Computed values

Ba3SnP3 (space group P21/c) was studied in r²SCAN+rVV10 (remark: without LO-TO splitting), where its highest phonon wavenumber at q = 0 (without LO–TO splitting) equals 332 cm-1.

Within revTPSS, an O interstitial defect in Zn2Mo3N (space group P4132, no. 213) is found to have a binding energy Eb of one inserted O atom of 0.34 eV, a V(host + one O atom) − V(host) of 11.0 Å3 and a net spin moment change of the simulation cell after inserting one oxygen atom of 0.00 μB.

A He interstitial defect in Zr4HfN (space group C2/c, no. 15) was studied in r2SCAN (remark: in a cell of 12 atoms), where its binding energy Eb of one inserted He atom equals -2.32 eV and its V(host + one He atom) − V(host) equals 6.7 Å3.

Within r²SCAN+rVV10, the (001) facet of InAg3I6 (space group P21, no. 4) is found to have an ionization energy of 6.09 eV.

ScNiGe (space group Pnma) was studied in r2SCAN, where its surface energy of the most stable facet and termination equals 1.42 J m-2.

PtCo16Si15 (space group Fm-3m, no. 225) was studied in r2SCAN, where its calculated bandgap equals 0.00 eV.

Within r2SCAN, a neutral Pt vacancy in Li2PtAl (space group F-43m) (Pt-rich) is found to have a defect formation energy of 2.95 eV.

The (0001) facet of kagome SnFe was studied in RPBE, where its Ead of O using RPBE equals -0.149 eV.

The (101) surface of SrZn5 (space group Pnma) was studied in r2SCAN (remark: on (101), C next to Sr, H to Zn), where its DFT-r2SCAN energy of side-by-side CH4 dissociation products equals 0.73 eV.

Within r2SCAN, the (101) facet of GaZn8Si7Sb16 (space group I-4, no. 82) is found to have a specific surface energy of 0.65 J m-2.

Within derived from a search for surface states (r²SCAN), SrNb2O6 (space group P21/c) is found to have a bulk bandgap retention at the surface with a semilocal functional of 88 %.

The (105) facet of Fe2LaGe2 (space group I4/mmm, no. 139) was studied in r2SCAN, where its workfunction equals 3.51 eV.

stannite-type InZn2CuS4 was studied in DD-r²SCANH with spin-orbit coupling, where its calculated bandgap equals 2.26 eV.

Within r²SCANh, Cu16YBa7O16 (space group I-42m, no. 121) is found to have a heat of formation of -1.52 eV per atom.

A neutral vacancy on the Be sublattice in CsCl-type BePd was studied in r2SCAN, where its change in net magnetic moment per vacancy equals 0.00 μB.

Within r²SCAN+rVV10, Li2NaSb (space group Fm-3m, no. 225) is found to have an ionisation energy of a hydrogen-like donor of 20.6 meV, a donor Bohr radius of 23.4 Å and a static relative permittivity εr screening a point charge of 14.7.

Within PBEsol, Ga3PdEr2 (space group Cm, no. 8) is found to have an elastic shear modulus of 50 GPa and a modulus of elasticity in tension of 127 GPa.

AuLaTe2 (space group Pbcm, no. 57) was studied in r²SCAN+rVV10 (remark: with most of the surface rearranged), where its particle elongation (Gibbs–Wulff construction) equals 1.03, its Wulff shape flatness equals 1.12, its largest {hkl} Wulff area fraction equals 30 %, its weighted surface energy of the Wulff shape equals 0.631 J m-2, its formation energy of a 5-nanometer particle equals -1.060 eV per atom and its equilibrium crystal shape (ECS) sphericity Ψ equals 0.94.

Al2Ga2Co3 (space group R-3m, no. 166) was studied in r2SCAN, where its heat of formation equals -0.30 eV per atom.

Pt4Tm5 (space group Pnma, no. 62) was studied in r2SCAN, where its mass density equals 13.74 g/cm^3, its formation energy with respect to competing phases equals 0 meV atom⁻¹ and its total density of states (TDOS) at EF equals 0.60 per eV per atom.

CoMn2 (space group Imma, no. 74) was studied in r2SCAN, where its bulk modulus B equals 123 GPa.

A neutral vacancy on the Co sublattice in CoMn (space group Pm-3m, no. 221) was studied in r²SCAN with the RPA's correction, where its RPA-corrected cobalt vacancy formation energy equals 2.13 eV.

Within PBEsol, CuGe2As3 (space group Cc, no. 9) is found to have a mass density of 5.50 g/cm^3, a formation energy with respect to competing phases of 12 meV atom⁻¹ and a total density of states (TDOS) at EF of 0.06 per eV per atom.

Within r²SCAN+rVV10, GeSiTe3 (space group P-31m, no. 162) is found to have a mass density of 5.51 g/cm^3, a formation energy with respect to competing phases of 10 meV atom⁻¹, a cohesive energy of the solid of 3.33 eV per atom and a total density of states (TDOS) at EF of 0.46 per eV per atom.